DFT results

Formula, Case, Method, Remark, Zero-point energy correction to the pre-reaction adsorption energy [eV], ΔZPE of reaction (separated reactants → separated products) [eV]
Si(111) with one H bonded to every outermost Si atom, "etch step (*Si)GeCl3 + Cl(g) → *Si• + GeCl4(g) (Cl• breaking the last Ge-Si back bond, from the Ge side), in-plane supercell area: 1.15 nm2", r²SCAN+rVV10, without the halogen atom's spin-orbit coupling, 0.01, 0.02